Computed values

crystal; system; functional; remark; oxygen-17 quadrupolar coupling C_Q [MHz]; asymmetry η_Q of the quadrupole coupling tensor
amorphous InGaZnO4 (cooled at 270 K/ps); O atom (bonded to 2 In, 1 Ga and 1 Zn at 1.89 to 2.35 Å), defect-free, quenched sample 3; r2SCAN meta-GGA; "such values missed their lab check; a learned potential made the glass; the sign means little, as η is near 1"; 3.06; 0.90